DFT results

Compound; Symmetry; Case; Theory; r_min(Bi–Si), charge state q = +1 [Å]; Bi dopant offset from the lattice site at q = +1 [Å]; r_min(Bi–Si), charge state q = 0 [Å]; Bi dopant offset from the lattice site at q = 0 [Å]
GeSi₃; P-4m2; Bi substituting for Ge (Bi_Ge), an ordered alloy; DD-RSH-CAM; 2.60; 0.01; 2.63; 0.05